crystal	system	functional	remark	Zn 2p3/2 BE shift from the substrate signal [eV]	initial-state term of ΔE_B(Zn 2p3/2) relative to the substrate line [eV]	final-state (screening) contribution to the Zn 2p3/2 binding energy shift from the substrate line [eV]
fluorinated ZnO(10-10) (wurtzite) with F at 11.9 per nm²	surface Zn atom (bonded to 2 F and O, and to 2 F of the adsorbate; 2.6 Å below the adsorbate-free surface's top heavy atom) beside reacted MoF6 (split into F5MoO (with O from the slab, on Zn) and F (on Zn)), at a coverage of 0.75/nm²	r2SCAN ΔSCF on r2SCAN+rVV10 geometries	its lab check passed, but had no case like this; the surface is metastable, as it has a lower form; other products may be lower	0.99	0.25	0.74